First-principles data

r2SCAN meta-GGA gives the (301) surface of HfZr4O (C2/c) a workfunction of 3.1 eV. r2SCAN meta-GGA gives a (110)-oriented surface of BaZn (No. 221) a workfunction of 2.5 eV. r2SCAN meta-GGA predicts that the (210) surface of Ti4VSi3 (I4/mcm) has a workfunction of 4.1 eV. r2SCAN meta-GGA predicts that a (121)-oriented surface of Gd3B2N4 (No. 71) has a workfunction of 2.1 eV. r2SCAN meta-GGA gives the (110) surface of V2WMo (F-43m) a workfunction of 4.8 eV. r2SCAN meta-GGA gives a (101)-oriented surface of LaAu (No. 63) a workfunction of 2.9 eV. r2SCAN meta-GGA gives the (20-1) surface of PrZnAl (C2/m) a workfunction of 3.1 eV. RPBE gives the (1-21) surface of Pd7Au4Hg (P-1) a workfunction of 5.0 eV. r2SCAN+rVV10 gives a (10-12)-oriented surface of CePdAs (No. 194) a workfunction of 3.5 eV. r2SCAN meta-GGA gives a (012)-oriented surface of BaCa2RuO5 (No. 71) a workfunction of 2.6 eV. r2SCAN meta-GGA predicts that the (110) surface of B2 IrAl (Pm-3m) has a workfunction of 5.1 eV. r2SCAN+rVV10 gives a (001)-oriented surface of Li2TaO3 (No. 71) a workfunction of 2.4 eV.